First-principles data

At the LC-ωPBE level, BiCdNa (F-43m, No. 216) shows a computed band gap of 2.96 eV.